Computed values

formula  space group  case  theory  workfunction [eV]
Y3Se4  Cmmm  (010) surface  r²SCAN  3.64
Sc4TaN5  I4/m  (310) surface  r²SCAN  2.12
TaW  Cmmm  (131) surface  r²SCAN  4.85
(101̄4)-oriented Re₃C surface  R3̄c  -  r²SCAN  4.53
(021)-oriented MnIrSn surface  Cmcm  -  r²SCAN  4.18
Sc2HfB6  P6/mmm  (11-26) surface  r²SCAN  3.75
(101̄0)-oriented Mg₂SbN surface  P6₃/mmc  -  r²SCAN  3.90
(202̄1)-oriented Rh₂Si surface  P6̄2m  -  r²SCAN  4.72
Zr8Tc  R-3  (10-10) surface  r²SCAN  4.07
(101̄1)-oriented Ti₅Pt₃ surface  P6₃/mcm  -  GGA-PBEsol  3.89
(21̄0)-oriented TaFe₂Ru₉Ga₂Al₄ surface  P1̄  -  r²SCAN  4.50
(101)-oriented Ge₇Se surface  P2/m  -  r²SCAN  4.90